compound, system, theory, remark, result
"thermal ALD of RhAl on Al/Rh-terminated RhAl(110) from RhF6, then Al(CH3)3", "doses: 10 Pa for 2 s then 100 Pa for 10 s, with 5 s purges", a mean-field microkinetic model on rev-vdW-DF2 (worse than guessing on published processes), "this model missed its lab check; saturation is unsure, as dense layers rebuild the surface; no growth of RhAl, with solid C favoured; that may be false, as this functional puts deposition too far uphill; not yet steady", net Al growth per cycle at 200 °C 0.00 atoms/nm²; net Rh growth per cycle at 200 °C 0.062 atoms/nm²
"thermal ALD of CoAl on Al/Co-terminated CoAl(110) from CoCp(CO)2, then AlH3(N(CH3)3)", "doses: 10 Pa for 2 s then 100 Pa for 10 s, with 5 s purges", a mean-field microkinetic model on optB88-vdW//rev-vdW-DF2 (worse than guessing on published processes), "this model missed its lab check; the model has no sink for the precursor's carbon, so any that stays limits growth; the cycles deposit an excess of the co-reactant's metal, with solid AlN favoured; the co-reactant alone keeps depositing its own metal", net Al growth per cycle at 200 °C 220000 atoms/nm²; net Co growth per cycle at 200 °C 0.00 atoms/nm²
"thermal ALD of Al3Sc on Al/Sc-terminated Al3Sc(111) from ScCp2Cl, then AlI3, then H2", "doses: 10 Pa for 2 s then 100 Pa for 10 s then 100 Pa for 10 s, with 5 s purges", a mean-field microkinetic model on optB88-vdW//rev-vdW-DF2 (worse than guessing on published processes), "this model missed its lab check; the model has no sink for the precursor's carbon, so any that stays limits growth; no growth of Al3Sc, with solid ScI3 favoured; that may be false, as this functional puts deposition too far uphill", net Al growth per cycle at 100 °C 0.00 atoms/nm²; net Sc growth per cycle at 100 °C 0.00 atoms/nm²
"thermal ALD, film: Al3Ti, starting surface: Al3Ti(110), Al-terminated, pulse sequence: Ti(C6H6)2, AlI3, H2", "doses: 10 Pa for 2 s then 100 Pa for 10 s then 100 Pa for 10 s, with 5 s purges", a mean-field microkinetic model on RPBE//rev-vdW-DF2 (worse than guessing on published processes), "this model missed its lab check; the model has no sink for the precursor's carbon, so any that stays limits growth; etching; that may be false, as this functional puts deposition too far uphill; the amount may depend on the film's assumed reach", net Al growth per cycle at 300 °C -11 atoms/nm²; net Ti growth per cycle at 300 °C -3.8 atoms/nm²; net Al growth per cycle at 400 °C -11 atoms/nm²; net Ti growth per cycle at 400 °C -3.8 atoms/nm²
"thermal ALD of RuAl on Al-terminated RuAl(100) from Ru(acac)2(CO)2, then Al(CH3)3, then H2", "doses: 10 Pa for 2 s then 100 Pa for 10 s then 100 Pa for 10 s, with 5 s purges, acac: acetylacetonate", a mean-field microkinetic model on rev-vdW-DF2 (worse than guessing on published processes), "this model missed its lab check; the model has no sink for the precursor's carbon, so any that stays limits growth; saturation is unsure, as dense layers rebuild the surface; no growth of RuAl, with solid Al2O3 favoured; that may be false, as this functional puts deposition too far uphill; not yet steady", net Al growth per cycle at 300 °C 0.033 atoms/nm²; net Ru growth per cycle at 300 °C 0.00 atoms/nm²
"thermal ALD of IrAl on Al/Ir-terminated IrAl(110) from Ir(EtCp)(cod), then Al(CH3)3, then H2", "doses: 10 Pa for 2 s then 100 Pa for 10 s then 100 Pa for 10 s, with 5 s purges, cod: 1,5-cyclooctadiene", a mean-field microkinetic model on r2SCAN+rVV10//rev-vdW-DF2 (worse than guessing on published processes), "this model missed its lab check; the model has no sink for the precursor's carbon, so any that stays limits growth; no growth of IrAl, with solid C favoured; that may be false, as this functional puts deposition too far uphill; not yet steady", net Al growth per cycle at 200 °C 0.00 atoms/nm²; net Ir growth per cycle at 200 °C 0.011 atoms/nm²
"thermal ALD of NiAl on Al/Ni-terminated NiAl(110) from Ni(acac)2, then AlH3(N(CH3)3)", "doses: 10 Pa for 2 s then 100 Pa for 10 s, with 5 s purges, acac: acetylacetonate", a mean-field microkinetic model on RPBE//rev-vdW-DF2 (worse than guessing on published processes), "this model missed its lab check; the model has no sink for the precursor's carbon, so any that stays limits growth; saturation is unsure, as dense layers rebuild the surface; the cycles deposit an excess of the co-reactant's metal; the co-reactant alone keeps depositing its own metal", net Al growth per cycle at 100 °C 460000 atoms/nm²; net Ni growth per cycle at 100 °C 0.00 atoms/nm²; net Al growth per cycle at 200 °C 1.2e+07 atoms/nm²; net Ni growth per cycle at 200 °C 0.00 atoms/nm²; net Al growth per cycle at 300 °C 1.2e+07 atoms/nm²; net Ni growth per cycle at 300 °C 0.00 atoms/nm²
"thermal ALD of CuAl2 on Al-terminated θ-CuAl2(001) from Cu(hfac)(vtms), then AlI3, then H2", "doses: 10 Pa for 2 s then 100 Pa for 10 s then 100 Pa for 10 s, with 5 s purges, hfac: hexafluoroacetylacetonate, vtms: vinyltrimethylsilane, SiC5H12", a mean-field microkinetic model on optB88-vdW//rev-vdW-DF2 (worse than guessing on published processes), "this model missed its lab check; the model has no sink for the precursor's carbon, so any that stays limits growth; saturation is unsure, as dense layers rebuild the surface; no growth of CuAl2; that may be false, as this functional puts deposition too far uphill; not yet steady", net Al growth per cycle at 400 °C -0.0084 atoms/nm²; net Cu growth per cycle at 400 °C 0.00 atoms/nm²
"thermally driven ALD of Al3Ta on (110)-oriented, Al-terminated Al3Ta with the pulse sequence TaBr5 → AlH3(N(CH3)3)", "doses: 10 Pa for 2 s then 100 Pa for 10 s, with 5 s purges", a mean-field microkinetic model on rev-vdW-DF2 (worse than guessing on published processes), "this model missed its lab check; some by-products' volatility is assumed; saturation is unsure, as dense layers rebuild the surface; the cycles deposit an excess of the co-reactant's metal, off the film's composition; the amount may depend on the film's assumed reach; the co-reactant alone keeps depositing its own metal", net Al growth per cycle at 200 °C 760 atoms/nm²; net Ta growth per cycle at 200 °C 6.6 atoms/nm²; net Al growth per cycle at 300 °C 66000 atoms/nm²; net Ta growth per cycle at 300 °C 5.6 atoms/nm²; net Al growth per cycle at 400 °C 1.2e+06 atoms/nm²; net Ta growth per cycle at 400 °C 12 atoms/nm²
"thermal ALD of TiAl on Al-terminated γ-TiAl(110) from TiBr4, then AlH3(N(CH3)3)", "doses: 10 Pa for 2 s then 100 Pa for 10 s, with 5 s purges", a mean-field microkinetic model on RPBE//rev-vdW-DF2 (worse than guessing on published processes), "this model missed its lab check; some by-products' volatility is assumed; etching, with solid TiH2 favoured; that may be false, as this functional puts deposition too far uphill; etching may be this functional's error", net Al growth per cycle at 200 °C -2.1 atoms/nm²; net Ti growth per cycle at 200 °C -2.1 atoms/nm²